First-principles data

NiPdGe in P4/nmm, No. 129 by MS-PBEl -> DOS within ~0.2 eV of E<sub>F</sub> 0.163 states/eV per atom
AlMo in Cmcm, No. 63 by r2SCAN meta-GGA -> DOS within ~0.2 eV of E<sub>F</sub> 0.684 states/eV per atom, Fermi-surface average of v<sub>F</sub> 3.678 10⁵ m/s, isotropically averaged Drude plasma energy 4.510 eV, direction-averaged resistivity scaling figure of merit (ρ<sub>0λ</sub>) 11.10 10⁻¹⁶ Ω m²
GaAg<sub>2</sub>Sc in P4/mmm, No. 123 by HSE12 -> DOS within ~0.2 eV of E<sub>F</sub> 0.304 states/eV per atom, Fermi-surface average of v<sub>F</sub> 6.813 10⁵ m/s
TiTaSi in I4/mmm, No. 139 by WC -> DOS within ~0.2 eV of E<sub>F</sub> 0.619 states/eV per atom
anti-CdCl2-type Y<sub>2</sub>C, strained +3% in shear between [11-20] and [1-100] by r²SCAN+SOC -> DOS within ~0.2 eV of E<sub>F</sub> 0.764 states/eV per atom, Fermi-surface average of v<sub>F</sub> 2.326 10⁵ m/s
In<sub>2</sub>Cu<sub>3</sub>Ti in P4/mmm, No. 123 by GGA-PBEsol -> DOS within ~0.2 eV of E<sub>F</sub> 0.422 states/eV per atom, spin polarization P close to the Fermi level 11.47 %, maximum atom-resolved spin moment 0.496 Bohr magnetons, isotropically averaged Drude plasma energy 4.756 eV, ab-plane unscreened plasma frequency 5.139 eV, free-carrier plasma energy in the c direction 3.877 eV
Cd4SeTe3 in Cmmm by GGA-PBEsol -> DOS within ~0.2 eV of E<sub>F</sub> 0.465 states/eV per atom
Rh<sub>2</sub>TiGe<sub>2</sub> in I4/mmm, No. 139, +2% (001) biaxial strain by TM -> DOS within ~0.2 eV of E<sub>F</sub> 0.632 states/eV per atom
Ti<sub>3</sub>ScN<sub>4</sub> in Pm-3m, No. 221 by HSE06 hybrid DFT -> DOS within ~0.2 eV of E<sub>F</sub> 0.289 states/eV per atom
AuLa<sub>2</sub>Si in Amm2, No. 38 by HISS+SOC -> DOS within ~0.2 eV of E<sub>F</sub> 0.655 states/eV per atom, Fermi-surface average of v<sub>F</sub> 3.028 10⁵ m/s
Zn<sub>2</sub>Ca<sub>2</sub>Ba in Cmmm, No. 65 by r²SCAN+SOC -> DOS within ~0.2 eV of E<sub>F</sub> 0.875 states/eV per atom
inverse Heusler GaNiCo<sub>2</sub> by r2SCAN meta-GGA -> DOS within ~0.2 eV of E<sub>F</sub> 1.117 states/eV per atom, Fermi-surface average of v<sub>F</sub> 2.832 10⁵ m/s, spin polarization P close to the Fermi level -70.69 %, maximum atom-resolved spin moment 2.054 Bohr magnetons
Zn<sub>2</sub>SnCdTe<sub>4</sub> in C2/m, No. 12, +1% (010) biaxial strain by GGA-PBEsol -> DOS within ~0.2 eV of E<sub>F</sub> 0.172 states/eV per atom, elastic strain energy 1.559 meV/atom, mean in-plane stress σ<sub>∥</sub> (positive = tensile) 0.945 GPa
CoPtSe4 in P2/m by r2SCAN meta-GGA -> DOS within ~0.2 eV of E<sub>F</sub> 0.287 states/eV per atom
Ga<sub>3</sub>Ir<sub>2</sub>Ti<sub>3</sub> in P-62m, No. 189 by r2SCAN meta-GGA -> DOS within ~0.2 eV of E<sub>F</sub> 0.319 states/eV per atom
Al<sub>5</sub>Pt in P-3m1, No. 164 by GGA-PBEsol -> DOS within ~0.2 eV of E<sub>F</sub> 0.393 states/eV per atom